We ran r2SCAN meta-GGA on SrNiCuAu (Pc) (2/2 SL) (remark: doubtful: the average over energy may be far from the value at the Fermi level itself, and can even change the other way) and found that its density of states N(E) averaged over approximately EF ± 0.4 eV is 0.534 states/eV per atom.

We ran WC on LuScSe4 (P4mm) (1/1 SL) and found that its density of states N(E) averaged over approximately EF ± 0.4 eV is 0.172 states/eV per atom.

When Mg2CoRhGa3 (P2/m) (2/2 SL) is calculated with r2SCAN meta-GGA, the density of states N(E) averaged over approximately EF ± 0.4 eV is 0.449 states/eV per atom.

We ran DFT (PBEsol) on Ti2GaGe (P63/mmc) and found that its density of states N(E) averaged over approximately EF ± 0.4 eV is 0.682 states/eV per atom.

When MgCdGe2P4 (R3m) (1/1 SL) is calculated with r2SCAN meta-GGA, the density of states N(E) averaged over approximately EF ± 0.4 eV is 0.176 states/eV per atom.

We ran HSE06 hybrid DFT on SrZn2Bi2 (I4/mmm) and found that its density of states N(E) averaged over approximately EF ± 0.4 eV is 0.253 states/eV per atom.

We ran r2SCAN+rVV10 on Ce2IrPtSi2 (Imm2) (1/1 SL) and found that its density of states N(E) averaged over approximately EF ± 0.4 eV is 2.186 states/eV per atom.

We ran HISS on Y4Ru2Zn2BC (Pmma) (2/2 SL) and found that its density of states N(E) averaged over approximately EF ± 0.4 eV is 0.350 states/eV per atom.

We ran DFT (PBEsol) on Hf2Fe7 (C2/m) and found that its density of states N(E) averaged over approximately EF ± 0.4 eV is 1.042 states/eV per atom, its DOS spin polarization near EF is -19.47 % and its largest atomic spin magnetic moment is 2.111 μB.

We ran DFT (PBEsol) on HfZrNi2Au2Al2 (P3m1) (1/1 SL) and found that its density of states N(E) averaged over approximately EF ± 0.4 eV is 0.470 states/eV per atom.

We ran DFT-LDA on Ca4Pt4ZnCd (Pmmn) (2/2 SL) and found that its density of states N(E) averaged over approximately EF ± 0.4 eV is 0.387 states/eV per atom.

We ran WC on Cr3Mo3Ge2 (R32) (1/1 SL) and found that its density of states N(E) averaged over approximately EF ± 0.4 eV is 0.688 states/eV per atom.

We ran EV93 on AgCd5 (P4/mmm) and found that its density of states N(E) averaged over approximately EF ± 0.4 eV is 0.357 states/eV per atom.

When WVS4 (Cmm2) is calculated with TASK, the density of states N(E) averaged over approximately EF ± 0.4 eV is 0.392 states/eV per atom.

We ran DFT (PBEsol) on VNi3 (Pmmn) and found that its density of states N(E) averaged over approximately EF ± 0.4 eV is 0.870 states/eV per atom.

We ran LDA+SOC on A15 Ta3Au (Pm-3n) and found that its density of states N(E) averaged over approximately EF ± 0.4 eV is 1.073 states/eV per atom.